First-principles data

| Formula | Space group | Functional | ΔEf [eV atom⁻¹] |
|---|---|---|---|
| orthorhombic Mo3 Ta1 W4 | Cmmm | PBEsol | -0.04 |
| cubic Au1 Ni1 Zn2 | Fm-3m | MACE-MPA-0 (machine-learned potential) | -0.18 |